Simulation summary

r2SCAN gives IrSi2 (Fm-3m) a DOS near EF (about ±0.2 eV) of 0.314 states/eV per atom, an average Fermi velocity of 8.678 10⁵ m/s, an unscreened plasma energy averaged over polarisation directions of 6.650 eV and an orientationally averaged ρλ figure of merit of 10.61 10⁻¹⁶ Ω m². HSE06 predicts that Ti3Ru (Immm) has a DOS near EF (about ±0.2 eV) of 0.741 states/eV per atom and an average Fermi velocity of 3.173 10⁵ m/s. r2SCAN+rVV10 gives Ru3Ni (P-6m2) a DOS near EF (about ±0.2 eV) of 0.907 states/eV per atom, an average Fermi velocity of 4.268 10⁵ m/s, an unscreened plasma energy averaged over polarisation directions of 6.658 eV, a ħω_p,ab of 7.110 eV, a ħω_p,c of 5.645 eV and an orientationally averaged ρλ figure of merit of 5.990 10⁻¹⁶ Ω m². HSE06 predicts that Ta4C2SiGe (P-6m2) has a DOS near EF (about ±0.2 eV) of 0.268 states/eV per atom, a polycrystalline shear modulus in the Voigt-Reuss-Hill approximation of 124.3 GPa, a Young's modulus (Voigt–Reuss–Hill average) of 316.6 GPa, a single-crystal elastic constant C11 of 338.6 GPa, a single-crystal elastic constant C12 of 163.1 GPa and a single-crystal elastic constant C13 of 182.2 GPa. MS-PBEl predicts that PbWF6 (Fm-3m) (remark: doubtful: the average over energy may be far from the value at the Fermi level itself, and can even change the other way) has a DOS near EF (about ±0.2 eV) of 1.993 states/eV per atom. HSE12s gives Co4HfNbSi4 (Cmmm) a DOS near EF (about ±0.2 eV) of 0.298 states/eV per atom. HSEsol gives Au2Ge2BiSb (Pm) (remark: doubtful: it relaxed to a cell whose proportions differ from the given one's by over 8%) a DOS near EF (about ±0.2 eV) of 0.382 states/eV per atom. PBEsol gives Nb4Ti3Mo2 (P-3m1) (on the lattice of Nb4W3Mo2) a DOS near EF (about ±0.2 eV) of 1.445 states/eV per atom. WC predicts that Ti6HfAl (P-6m2) (+0.5% biaxial strain in the (0001) plane) has a DOS near EF (about ±0.2 eV) of 0.941 states/eV per atom. PBEsol predicts that Cu2ZnPbTe4 (I-42m) has a DOS near EF (about ±0.2 eV) of 0.320 states/eV per atom, a polycrystalline shear modulus in the Voigt-Reuss-Hill approximation of 17.60 GPa, a Young's modulus (Voigt–Reuss–Hill average) of 47.29 GPa, a single-crystal elastic constant C11 of 65.74 GPa, a single-crystal elastic constant C12 of 42.38 GPa and a single-crystal elastic constant C13 of 43.05 GPa. LDA gives Si3CGe2 (I-4m2) a DOS near EF (about ±0.2 eV) of 0.061 states/eV per atom. HSE06+D3(BJ) gives 1T-VSe2 (P-3m1) (+1.6% biaxial strain in the (0001) plane, other dimensions held) a DOS near EF (about ±0.2 eV) of 0.180 states/eV per atom, a spin polarisation in the vicinity of the Fermi level of 84.69 %, a maximum site-projected spin moment of 1.300 μB, a strain-induced change in total energy of 4.817 meV atom⁻¹ and an avg. in-plane stress (+ = tension) of 2.428 GPa.